DFT results

| compound | space group | functional | ρ_calc [g/cm³] | nearest-neighbor distance averaged over all atoms [Å] | a-axis length [Å] | unit cell dimension b [Å] | lattice constant c [Å] | lattice parameter β (conventional cell) [deg] |
|---|---|---|---|---|---|---|---|---|
| Li2Al2Se3S | #6 | PBE | 3.036 | 2.323 | 6.873 | 3.971 | 7.127 | 108.7 |